Calculated properties

Compound, Space group, System, Theory, Result
Ba2SnS4, No. 14, -, "a learned potential, on slabs that it relaxed and DFT didn't", "mean surface energy of the equilibrium shape, from slabs that a learned potential relaxed and DFT didn't 0.47 J/m²; share of the equilibrium shape on its main form of face, from slabs that a learned potential relaxed and DFT didn't 40 %; flatness of the equilibrium shape, from slabs that a learned potential relaxed and DFT didn't 1.019; elongation of the equilibrium shape, from slabs that a learned potential relaxed and DFT didn't 1.32; sphericity of the equilibrium shape, from slabs that a learned potential relaxed and DFT didn't 0.91"
TmCoSi, No. 129, -, "a learned potential, on slabs that it relaxed and DFT didn't", "mean surface energy of the equilibrium shape, from slabs that a learned potential relaxed and DFT didn't 1.59 J/m²; share of the equilibrium shape on its main form of face, from slabs that a learned potential relaxed and DFT didn't 36 %; flatness of the equilibrium shape, from slabs that a learned potential relaxed and DFT didn't 1.649; elongation of the equilibrium shape, from slabs that a learned potential relaxed and DFT didn't 1; sphericity of the equilibrium shape, from slabs that a learned potential relaxed and DFT didn't 0.90"
BaGa2As2, No. 14, -, "a learned potential, on slabs that it relaxed and DFT didn't", "mean surface energy of the equilibrium shape, from slabs that a learned potential relaxed and DFT didn't 0.61 J/m²; share of the equilibrium shape on its main form of face, from slabs that a learned potential relaxed and DFT didn't 56 %; flatness of the equilibrium shape, from slabs that a learned potential relaxed and DFT didn't 1.27; elongation of the equilibrium shape, from slabs that a learned potential relaxed and DFT didn't 1; sphericity of the equilibrium shape, from slabs that a learned potential relaxed and DFT didn't 0.86"
BaCa2O3, No. 164, -, "a learned potential, on slabs that it relaxed and DFT didn't", "mean surface energy of the equilibrium shape, from slabs that a learned potential relaxed and DFT didn't 0.60 J/m²; share of the equilibrium shape on its main form of face, from slabs that a learned potential relaxed and DFT didn't 99 %; flatness of the equilibrium shape, from slabs that a learned potential relaxed and DFT didn't 1; elongation of the equilibrium shape, from slabs that a learned potential relaxed and DFT didn't 1.019; sphericity of the equilibrium shape, from slabs that a learned potential relaxed and DFT didn't 0.81"
Sc3As2, Pnma, -, "a learned potential, on slabs that it relaxed and DFT didn't", "mean surface energy of the equilibrium shape, from slabs that a learned potential relaxed and DFT didn't 1.34 J/m²; share of the equilibrium shape on its main form of face, from slabs that a learned potential relaxed and DFT didn't 24 %; flatness of the equilibrium shape, from slabs that a learned potential relaxed and DFT didn't 1.08; elongation of the equilibrium shape, from slabs that a learned potential relaxed and DFT didn't 1.03; sphericity of the equilibrium shape, from slabs that a learned potential relaxed and DFT didn't 0.95"
Ba2Mg3F10, No. 12, -, "a learned potential, on slabs that it relaxed and DFT didn't", "mean surface energy of the equilibrium shape, from slabs that a learned potential relaxed and DFT didn't 0.76 J/m²; share of the equilibrium shape on its main form of face, from slabs that a learned potential relaxed and DFT didn't 19 %; flatness of the equilibrium shape, from slabs that a learned potential relaxed and DFT didn't 1.13; elongation of the equilibrium shape, from slabs that a learned potential relaxed and DFT didn't 1.074; sphericity of the equilibrium shape, from slabs that a learned potential relaxed and DFT didn't 0.96"
RbCdCl3, No. 62, -, "a learned potential, on slabs that it relaxed and DFT didn't", "mean surface energy of the equilibrium shape, from slabs that a learned potential relaxed and DFT didn't 0.26 J/m²; share of the equilibrium shape on its main form of face, from slabs that a learned potential relaxed and DFT didn't 24 %; flatness of the equilibrium shape, from slabs that a learned potential relaxed and DFT didn't 1.03; elongation of the equilibrium shape, from slabs that a learned potential relaxed and DFT didn't 1.281; sphericity of the equilibrium shape, from slabs that a learned potential relaxed and DFT didn't 0.92"
Sn2WO5, P21/c, -, "a learned potential, on slabs that it relaxed and DFT didn't", "mean surface energy of the equilibrium shape, from slabs that a learned potential relaxed and DFT didn't 0.27 J/m²; share of the equilibrium shape on its main form of face, from slabs that a learned potential relaxed and DFT didn't 43 %; flatness of the equilibrium shape, from slabs that a learned potential relaxed and DFT didn't 1.35; elongation of the equilibrium shape, from slabs that a learned potential relaxed and DFT didn't 2.42; sphericity of the equilibrium shape, from slabs that a learned potential relaxed and DFT didn't 0.78"
Ba2ZnS3, No. 62, -, "a learned potential, on slabs that it relaxed and DFT didn't", "mean surface energy of the equilibrium shape, from slabs that a learned potential relaxed and DFT didn't 0.61 J/m²; share of the equilibrium shape on its main form of face, from slabs that a learned potential relaxed and DFT didn't 44 %; flatness of the equilibrium shape, from slabs that a learned potential relaxed and DFT didn't 1.02; elongation of the equilibrium shape, from slabs that a learned potential relaxed and DFT didn't 1.33; sphericity of the equilibrium shape, from slabs that a learned potential relaxed and DFT didn't 0.897"
Ba2HfO4, No. 139, -, "a learned potential, on slabs that it relaxed and DFT didn't", "mean surface energy of the equilibrium shape, from slabs that a learned potential relaxed and DFT didn't 0.99 J/m²; share of the equilibrium shape on its main form of face, from slabs that a learned potential relaxed and DFT didn't 43 %; flatness of the equilibrium shape, from slabs that a learned potential relaxed and DFT didn't 1.51; elongation of the equilibrium shape, from slabs that a learned potential relaxed and DFT didn't 1; sphericity of the equilibrium shape, from slabs that a learned potential relaxed and DFT didn't 0.86"
Zn3Te2Se, No. 9, -, "a learned potential, on slabs that it relaxed and DFT didn't", "mean surface energy of the equilibrium shape, from slabs that a learned potential relaxed and DFT didn't 0.47 J/m²; share of the equilibrium shape on its main form of face, from slabs that a learned potential relaxed and DFT didn't 33 %; flatness of the equilibrium shape, from slabs that a learned potential relaxed and DFT didn't 1.002; elongation of the equilibrium shape, from slabs that a learned potential relaxed and DFT didn't 1.01; sphericity of the equilibrium shape, from slabs that a learned potential relaxed and DFT didn't 0.90"
Ba2IrO3, No. 71, face: (0 1 0), "a learned potential, on slabs that it relaxed and DFT didn't", "mean surface energy of the equilibrium shape, from slabs that a learned potential relaxed and DFT didn't 0.86 J/m²; share of the equilibrium shape on its main form of face, from slabs that a learned potential relaxed and DFT didn't 33 %; flatness of the equilibrium shape, from slabs that a learned potential relaxed and DFT didn't 1.329; elongation of the equilibrium shape, from slabs that a learned potential relaxed and DFT didn't 1; sphericity of the equilibrium shape, from slabs that a learned potential relaxed and DFT didn't 0.88; share of the equilibrium shape on {010}, from slabs that a learned potential relaxed and DFT didn't 0.00 %"